1. Rb2K4Mg3Si3Te6Se6 (P-421m), (110) surface: HSE06, as a correction to r2SCAN+rVV10 ionization energy I from DFT-HSE06 4.03 eV, electron affinity χ calculated with HSE06 1.79 eV
2. hexagonal Ta₂N₃ (No. 194): DFT (r2SCAN) (remark: the magnetic order is undecided) net magnetization 0.14 μ_B/atom
3. hexagonal AlAgSiO₄ (No. 173): hybrid DFT (HSE06) mean atomic volume 18.4 Å³/atom
4. hexagonal Zr₅Si₃O (No. 193): DFT (r2SCAN) net magnetization 0.00 μ_B/atom
5. tetragonal Cu₄Ca₃SrN₄ (No. 115): DFT (r2SCAN) ΔH_f -0.62 eV per atom
6. Dy2O2S (P-3m1), (01-11) surface: DFT (r2SCAN) (remark: 4f levels left out) ionisation energy 5.41 eV
7. ilmenite-type PbCaO₃: DFT (r2SCAN) ΔH_f -1.96 eV per atom
8. Zn4Re2Te5O26 (P-3): r2SCAN+rVV10 net magnetization 0.00 μ_B/atom